Computed values

| crystal | symmetry | functional | result |
|---|---|---|---|
| tetragonal Ca2Cs2F7Rb | I4/mmm | r2SCAN | 5p orbital population per Cs atom (occupied states) 5.9; cesium 5p band centre (filled states only, valence band top at zero) -4.82 eV; 4p orbital population per Rb atom (occupied states) 6.0; rubidium 4p band centre (filled states only, valence band top at zero) -7.26 eV; 2p orbital population per F atom (occupied states) 5.8; fluorine 2p band centre (filled states only, valence band top at zero) -0.77 eV |
| monoclinic Ba3P2S8 | P21/c | r²SCAN+rVV10 | 5p orbital population per Ba atom (occupied states) 6.0; barium 5p band centre (filled states only, valence band top at zero) -12.09 eV; 3p orbital population per P atom (occupied states) 2.8; 3p orbital population per S atom (occupied states) 4.9; sulfur 3p band centre (filled states only, valence band top at zero) -2.11 eV |